ilmenite-type NaNbO3 (space group R-3), (10-11) surface, 13.3 Å film by DFT (PBE) -> ionization energy 6.20 eV
silver bismuth oxide (AgBiO2) (space group C2/m, monoclinic), (010) surface, 8.8 Å film by DFT (PBEsol) -> ionization energy 4.63 eV
PtAsBr (space group P3m1, trigonal), 2D sheet, 2 layers by DFT (PBEsol) (remark: doubtful) -> ionization energy 4.48 eV
rock-salt magnesia (110), 6.0 Å film by PBE0@PBE -> ionization energy 6.45 eV [measured: MgO (Fm-3m): ionisation energy = 6.7 eV (MIES)]
indium aluminum antimonide (InAl4Sb5) (space group R3m, rhombohedral), (11-20) surface, 4.4 Å film by DFT (PBEsol) -> ionization energy 5.09 eV
In2Al2N3P (010) (space group Cm, monoclinic), 8.8 Å film by DFT (r2SCAN) -> ionization energy 5.48 eV
rhombohedral arsenic, 2D sheet, 2 layers by PBE+D3(BJ) -> ionization energy 4.18 eV
r-BN (space group R3m), sheet, 2 layers by hybrid DFT (HSE06) (remark: doubtful) -> ionization energy 6.68 eV
InGa2N3 (space group Cmc21), (100) surface, 15.0 Å film by HSE06@PBE -> ionization energy 6.83 eV
calcium antimonide (Ca2Sb) (space group I4/mmm, tetragonal), (100) surface, 4.7 Å film by DFT (PBE) -> ionization energy 1.65 eV
indium gallium phosphide (In2GaP3) (space group I-4m2, tetragonal), (100) surface, 8.1 Å film by r2SCAN+D3(BJ) -> ionization energy 5.43 eV
indium gallium arsenide (InGa2As3) (space group Cmc2_1, orthorhombic), (110) surface, 8.0 Å film by DFT (PBEsol) -> ionization energy 5.12 eV
GeSnO4 (010) (space group Cmmm, orthorhombic), 6.6 Å film by vdW-DF -> ionization energy 7.71 eV
NaZnAs (space group P4/nmm), (100) surface, 8.2 Å film by vdW-DF-cx -> ionization energy 3.43 eV
lithium bismuthate (LiBiO3) (space group R-3c, rhombohedral), (11-20) surface, 10.9 Å film by HSE06@PBE -> ionization energy 8.72 eV
LaLuO3 (space group Pnma), (100) surface, 12.0 Å film by DFT (PBE) -> ionization energy 5.31 eV
Na3AsSe4 (100) (space group P-42_1c, tetragonal), 18.6 Å film by DFT (LDA) -> ionization energy 5.57 eV
aluminum gallium arsenide (AlGaAs2) (space group Cm, monoclinic), (010) surface, 11.9 Å film by DFT (LDA) -> ionization energy 5.41 eV
W2SSe3 (space group C2/m, monoclinic), 2D sheet, 1 layer by HSE06@PBE (remark: doubtful) -> ionization energy 5.55 eV
scandium indium aluminum nitride (Sc3InAlN5) (space group I4mm, tetragonal), (110) surface, 4.5 Å film by DFT (PBEsol) -> ionization energy 3.82 eV
Ag4WO4 (space group I4/mmm), (001) surface, 4.8 Å film by HSE06@PBE -> ionization energy 6.39 eV
SrHfCO (11-20) (space group R3m, rhombohedral), 6.9 Å film by PW91 -> ionization energy 2.84 eV
YTlBr4 (space group Cmmm), (010) surface, 20.9 Å film by HSE06@PBE -> ionization energy 7.05 eV
mercury zinc sulfide (Hg4ZnS5) (space group R3m, rhombohedral), (11-20) surface, 8.3 Å film by DFT (PBE) -> ionization energy 5.73 eV